HSE06 on r2SCAN+rVV10 geometries gives cubic zinc-blende Zn0.67Mg0.33O with Ga substituted on 12.5% of the cation sites and 6.25% of the cation sites left vacant for charge compensation (stress-free, one quasi-random Zn23Mg16Ga6O48 cell) (remark: this method missed its lab check) a theoretical E_gap (counting any defect levels) of 2.80 eV.
HSE06 on r2SCAN+rVV10 geometries predicts that polar orthorhombic (Pca21) Hf0.5Zr0.5O2 with Al on 6.25% of the cation sites, Ce on 3.12% of the cation sites and compensating vacancies on 1.56% of the O sites (stress-free, one quasi-random Zr15Hf14Al2CeO63 cell, uniform polarization reversal through the tetragonal structure) (remark: the tetragonal structure is distorted) has a theoretical E_gap (at the transition state) of 3.76 eV.
HSE06 on r2SCAN+rVV10 geometries predicts that the P21/c monoclinic phase of HfO2 with La dopants on 6.25% of cation sites and W co-dopants on 3.12% (stress-free, one quasi-random Hf29La2WO64 cell) (remark: not checked against measurements) has a theoretical E_gap (counting any defect levels) of 3.89 eV.
r2SCAN+rVV10 gives wurtzite ZnO containing 25 at.% beryllium relative to total cations ((0001) film at -3% biaxial strain, one quasi-random Zn36Be12O48 cell) (remark: the same calculation in HSE06 missed its lab check) a theoretical E_gap (counting any defect levels) of 2.06 eV.
HSE06 on r2SCAN+rVV10 geometries gives polar orthorhombic Hf0.5Zr0.5O2 (space group Pca2_1) with 12.5% of the cations replaced by In and 12.5% by Ta (stress-free, one quasi-random Hf12Zr12In4Ta4O64 cell, uniform polarization reversal with the polar and spacer layers swapping roles) a theoretical E_gap (at the transition state) of 5.59 eV.
PBEsol gives tetragonal (P42/nmc) HfO2 with In on 3.12% of the cation sites and Ta on 3.12% of the cation sites (stress-free, one quasi-random Hf30InTaO64 cell) (remark: not checked against measurements; the tetragonal cell has distorted in this method) a theoretical E_gap (counting any defect levels) of 3.91 eV.
HSE06 on r2SCAN+rVV10 geometries predicts that polar orthorhombic (Pca21) Hf0.5Zr0.5O2 with Mg on 3.12% of the cation sites and compensating vacancies on 1.56% of the O sites (clamped to the polar phase's (001) plane at 0% biaxial strain, in its own lowest orientation, one quasi-random Zr16Hf15MgO63 cell) (remark: not checked against measurements) has a theoretical E_gap (counting any defect levels) of 5.26 eV.
HSE06 on r2SCAN+rVV10 geometries gives antipolar Pbca ZrO2 doped with 6.25 cat.% Ge that successively fills adjacent cation planes perpendicular to the b axis of the polar phase (stress-free, Zr30Ge2O64 cell) (remark: not checked against measurements) a theoretical E_gap (counting any defect levels) of 5.24 eV.
LDA gives monoclinic (P21/c) HfO2 with Ba on 3.12% of the cation sites and compensating vacancies on 1.56% of the O sites (clamped to the polar phase's (111) plane at +1% biaxial strain, in its own lowest orientation, one quasi-random Hf31BaO63 cell) (remark: not checked against measurements) a theoretical E_gap (counting any defect levels) of 3.89 eV.
G0W0@r2SCAN on r2SCAN+rVV10 geometries predicts that polar orthorhombic (Pca21) ZrO2 ((001) film at -3% biaxial strain) (remark: not checked against measurements) has a theoretical E_gap of 5.71 eV.
LDA predicts that lutetium-doped Al0.83Sc0.17N, rocksalt phase, doping level 2.08% of cation sites (stress-free, one quasi-random Al39Sc8LuN48 cell) (remark: the same calculation in HSE06 missed its lab check) has a theoretical E_gap (counting any defect levels) of 1.68 eV.
HSE06 on r2SCAN+rVV10 geometries gives zinc-blende-type GaN alloyed with Ca and Ta at cation fractions of 16.7% and 8.33%, respectively (stress-free, one quasi-random Ga36Ca8Ta4N48 cell) (remark: this method missed its lab check) a theoretical E_gap (counting any defect levels) of 1.77 eV.
HSE06 on r2SCAN+rVV10 geometries predicts that polar orthorhombic (Pca21) HfO2 ((101) film at -1% biaxial strain, uniform polarization reversal with the polar and spacer layers swapping roles) has a theoretical E_gap (at the transition state) of 6.46 eV.
HSE06 on r2SCAN+rVV10 geometries predicts that aluminum-doped ZrO2 in the polar Pca2_1 phase, Al on 6.25% of cation sites with compensating V_O on 1.56% of O sites ((111) film at +2% biaxial strain, one quasi-random Zr30Al2O63 cell, uniform polarization reversal with oxygen crossing the cation planes, through Pbcm) (remark: the polar phase is strongly distorted) has a theoretical E_gap (at the transition state) of 4.99 eV.
rev-vdW-DF2 with spin-orbit coupling gives an antiparallel bilayer of WS2 on MoS2 in AbA CbC stacking (sites lettered from the bottom, anions in capitals, strained to a common lattice) (remark: not checked against measurements) a theoretical E_gap of 1.24 eV.
HSE06 on r2SCAN+rVV10 geometries gives polar orthorhombic (Pca21) ZrO2 with Sn on 3.12% of the cation sites (stress-free, one quasi-random Zr31SnO64 cell, uniform polarization reversal with oxygen crossing the cation planes, through Pbcm) a theoretical E_gap (at the transition state) of 5.38 eV.
HSE06 on r2SCAN+rVV10 geometries predicts that O-deficient, Sr-doped monoclinic HfO2 (P21/c), 3.12% of cation sites holding Sr and 1.56% of O sites empty for charge neutrality (clamped to the polar phase's (111) plane at -2% biaxial strain, in its own lowest orientation, one quasi-random Hf31SrO63 cell) (remark: not checked against measurements; the monoclinic phase is strongly distorted) has a theoretical E_gap (counting any defect levels) of 5.64 eV.
HSE06 on r2SCAN+rVV10 geometries predicts that polar orthorhombic ZrO2 (space group Pca2_1) with 6.25% of the cations replaced by In and 6.25% by Ta (stress-free, one quasi-random Zr28In2Ta2O64 cell) (remark: not checked against measurements) has a theoretical E_gap (counting any defect levels) of 5.29 eV.
r2SCAN predicts that O-deficient, Sc-doped monoclinic HfO2 (P21/c), 6.25% of cation sites holding Sc and 1.56% of O sites empty for charge neutrality (clamped to the polar phase's (111) plane at +2% biaxial strain, in its own lowest orientation, one quasi-random Hf30Sc2O63 cell) (remark: not checked against measurements) has a theoretical E_gap (counting any defect levels) of 4.19 eV.
HSE06 on r2SCAN+rVV10 geometries gives Ga0.75Sc0.25N in the flat-layer P6_3/mmc-type hexagonal structure (planarity imposed), 8.33% of cation sites occupied by Lu (stress-free, one quasi-random Ga32Sc12Lu4N48 cell) (remark: this method missed its lab check) a theoretical E_gap (counting any defect levels) of 2.62 eV.
HSE06 on r2SCAN+rVV10 geometries gives wurtzite GaN with Sc on 8.33% of the cation sites ((0001) film at +3% biaxial strain, one quasi-random Ga44Sc4N48 cell, uniform polarization reversal through the layered hexagonal structure) a theoretical E_gap (at the transition state) of 2.87 eV.
optB86b-vdW gives an antiparallel bilayer of GaS in AbbA CbbC stacking (sites lettered from the bottom, anions in capitals) (remark: not checked against measurements) a theoretical E_gap of 2.11 eV.
HSE06 on r2SCAN+rVV10 geometries gives O-deficient, Be-doped monoclinic Hf0.5Zr0.5O2 (P21/c), 6.25% of cation sites holding Be and 3.12% of O sites empty for charge neutrality (stress-free, one quasi-random Hf15Zr15Be2O62 cell) (remark: not checked against measurements) a theoretical E_gap (counting any defect levels) of 5.34 eV.
HSE06 on r2SCAN+rVV10 geometries predicts that ytterbium-doped AlN, rocksalt phase, doping level 8.33% of cation sites (stress-free, one quasi-random Al44Yb4N48 cell) (remark: this method missed its lab check; 4f levels left out) has a theoretical E_gap (counting any defect levels) of 4.30 eV.
HSE06 on r2SCAN+rVV10 geometries predicts that La-doped monoclinic ZrO2 (P21/c) with 6.25% of cation sites doped, charge-compensating O vacancies on 1.56% of O sites and uncompensated O vacancies on a further 1.56% (stress-free, one quasi-random Zr30La2O62 cell) (remark: not checked against measurements) has a theoretical E_gap (counting any defect levels) of 1.12 eV.
HSE06 on r2SCAN+rVV10 geometries predicts that the RP-type layered perovskite Sr4Ti3O10 ((001) film at +3% biaxial strain, space group Aea2) (remark: not checked against measurements; the Ruddlesden-Popper cell can't hold tilts that may lower it) has a theoretical E_gap of 3.80 eV.
HSE06 gives wz-GaN:Be,Ti with 12.5% Be and 12.5% Ti as percentages of all cation sites (stress-free, one quasi-random Ga36Be6Ti6N48 cell) (remark: this method missed its lab check) a theoretical E_gap (counting any defect levels) of 2.83 eV.
HSE06 on r2SCAN+rVV10 geometries predicts that monoclinic (P21/c) ZrO2 with Ce on 6.25% of the cation sites (clamped to the polar phase's (001) plane at 0% biaxial strain, in its own lowest orientation, one quasi-random Zr30Ce2O64 cell) (remark: not checked against measurements) has a theoretical E_gap (counting any defect levels) of 4.17 eV.
HSE06 on r2SCAN+rVV10 geometries gives polar orthorhombic (Pca21) ZrO2 with Al on 6.25% of the cation sites, Ge on 3.12% of the cation sites and compensating vacancies on 1.56% of the O sites (stress-free, one quasi-random Zr29Al2GeO63 cell, uniform polarization reversal with oxygen crossing the cation planes, through Pbcm) (remark: the polar phase is strongly distorted) a theoretical E_gap (at the transition state) of 4.83 eV.
HSE06 predicts that wurtzite Zn0.67Mg0.33O doped with Sn (2.08% of cation sites), charge-compensated by cation vacancies (2.08% of cation sites) (stress-free, one quasi-random Zn30Mg16SnO48 cell) (remark: this method missed its lab check) has a theoretical E_gap (counting any defect levels) of 2.73 eV.
HSE06 on r2SCAN+rVV10 geometries predicts that wurtzite Al0.67Sc0.33N containing 8.33 at.% gallium relative to total cations ((0001) film at +2% biaxial strain, one quasi-random Al28Sc16Ga4N48 cell, lowest unconstrained path found for polarization reversal in 48 formula units) has a theoretical E_gap (at the transition state) of 3.67 eV.
HSE06 on r2SCAN+rVV10 geometries predicts that layered hexagonal (held flat) AlN with Zn on 8.33% of the cation sites and Si on 8.33% of the cation sites (clamped to the wurtzite phase's (0001) plane at -1% biaxial strain, one quasi-random Al40Zn4Si4N48 cell) (remark: this method missed its lab check) has a theoretical E_gap (counting any defect levels) of 4.50 eV.